With HISS, we obtain for Ga replacing Hf near the interface of an amorphous HfO2 layer on amorphous In3GaZn2O8 (interface 1, depth 5.8 Å into a-HfO2, 6 oxygen neighbors) (remark: one site in one model; a metastable level in HSE06; involves a charge at which the stack's own anions bond to each other; the same calculation in HSE06 missed its lab check) a (+1/0) charge transition level above the VBM of amorphous In3GaZn2O8 of 1.99 eV.